{"formula": "lutetium arsenate", "sg": "I41/amd, tetragonal", "case": "ion: H, by: interstitial, directions: 1", "xc": "a search for hops corrected in HSE06 (with a learned potential, which alone relaxed some or all structures)", "lowest barrier to long-range interstitial H migration with the HSE06 hybrid functional [eV]": 0.27}
{"formula": "rutile germanium dioxide", "sg": "P42/mnm, tetragonal", "case": "ion: H, by: interstitial, directions: 1", "xc": "HSE06 (on a learned potential's structures, which DFT didn't relax again where its forces were small, with any size correction from that potential's own relaxations, and in HSE06's lattice)", "lowest barrier to long-range interstitial H migration with the HSE06 hybrid functional [eV]": 0.72}
{"formula": "WSc2SrBa2O9", "sg": "P-3m1, trigonal", "case": "ion: H, by: interstitial, directions: 1", "xc": "HSE06 (on a learned potential's structures, which DFT didn't relax again where its forces were small, with any size correction from that potential's own relaxations, and in HSE06's lattice)", "lowest barrier to long-range interstitial H migration with the HSE06 hybrid functional [eV]": 0.33}
{"formula": "Ba5MgSc2W2O15", "sg": "R-3m", "case": "ion: H, by: interstitial, directions: 1", "xc": "HSE06 (on a learned potential's structures, which DFT didn't relax again where its forces were small, with any size correction from that potential's own relaxations, and in HSE06's lattice)", "lowest barrier to long-range interstitial H migration with the HSE06 hybrid functional [eV]": 0.24}
{"formula": "VGaSiO5", "sg": "Pnma, orthorhombic", "case": "ion: H, by: interstitial, directions: 1", "xc": "a search for hops corrected in HSE06 (with a learned potential, which alone relaxed some or all structures)", "lowest barrier to long-range interstitial H migration with the HSE06 hybrid functional [eV]": 0.18}
{"formula": "neodymium dititanate", "sg": "Fd-3m, cubic", "case": "ion: H, by: interstitial, directions: 1", "xc": "HSE06 (on a learned potential's structures, which DFT didn't relax again where its forces were small, with any size correction from that potential's own relaxations, and in HSE06's lattice)", "lowest barrier to long-range interstitial H migration with the HSE06 hybrid functional [eV]": 0.4}